formula	space group	case	theory	remark	result
orthorhombic In3AsSSe2	Pmn21	(100) surface, 8.2 Å film	BEEF-vdW	-	calculated E_gap 1.08 eV
orthorhombic Zn3Au2	Fdd2	(100) surface, 6.9 Å film	r2SCAN meta-GGA	-	mean distance to the closest neighbouring atom 2.600 Å; film thickness t from the outermost nuclear positions 5.090 Å; minimum distance between any two atoms 2.552 Å
cubic V4MgS8	F-43m	phosphorus replacing sulfur (4-fold site), 1 in 32	optPBE-vdW	-	net spin magnetic moment per cell 22.97 μB; largest local magnetic moment (spin contribution) 1.457 μB
tetragonal zirconia	-	ruthenium replacing zirconium, 1 in 16	DFT (PBEsol)	-	substitution energy E_sub 9.05 eV
orthorhombic Al4InAs4Sb	Imm2	-	EV93	-	hole eff. mass (directional harmonic avg.) 0.388 m_e
In2Al5GaP6Sb2	Cm	-	PET-OMAD-S (machine-learned potential)	-	polycrystalline longitudinal sound velocity 5.324 km/s; aggregate shear-wave velocity VS 2.811 km/s; Debye temperature from elastic constants 326.2 K
L12 InPt3	-	iridium replacing platinum, 1 in 24	r2SCAN+SOC	doubtful: it includes the strain energy of another functional's geometry	substitution energy E_sub 0.85 eV
monoclinic CrNb4ZrC6	P2/m	neutral niobium monovacancy (site 2 of 2), 24-atom cell, from the pure elements	DFT (PBEsol)	not the ground state	E_form 5.94 eV
rhombohedral Cu6Ag	R-3	(11-20) surface, 6.8 Å film	HSE06 hybrid DFT	-	calculated E_gap 0.00 eV
Zr3Co2Cu	P4/mmm	(110) surface, 4.5 Å film	r2SCAN meta-GGA	-	surface energy per unit area 1.52 J m⁻²
orthorhombic Pd4FeTi	Cmmm	neutral palladium monovacancy (site 1 of 2), 36-atom cell	r2SCAN+rVV10	doubtful	average DOS within approximately ±0.4 eV of the Fermi level 0.640 states/eV per atom; spin polarization near the Fermi level -43.00 %; net spin magnetic moment per cell 17.56 μB; largest local magnetic moment (spin contribution) 3.169 μB
tetradymite-type Sb2SeTe2	R-3m	yttrium replacing antimony, 1 in 14	r2SCAN+rVV10	doubtful: it includes the strain energy of another functional's geometry	substitution energy E_sub -4.16 eV